First-principles data

Task: estimate the DD-PBE0 on HSE06 geometries result for the B–Si complex (BAl–SiAl) in 2H-AlN (charge 0, spin 1/2, about C1 symmetry, nucleus: Si with 4 N at 1.69 to 1.80 Å, part of the defect, 3.78 Å from the atom with the most spin) (remark: the isotropic part lacks core polarization).
Answer: Fermi-contact hyperfine coupling a for silicon-29 0.20 MHz and anisotropic ²⁹Si hyperfine constant b (A∥ = a + 2b) -0.15 MHz

Task: estimate the r2SCAN on HSE06 geometries result for Au on C's site in C (Fd-3m) (charge 0, spin 3/2, about Td symmetry, nucleus: C with 4 C at 1.52 to 1.55 Å, 3.94 Å from the atom with the most spin, mean of 12 alike) (remark: in a test radical the isotropic part was over 25% off the all-electron value).
Answer: ¹³C Fermi contact term a 13.0 MHz and dipolar ¹³C hyperfine coupling constant T (A∥ = a_iso + 2T) 1.46 MHz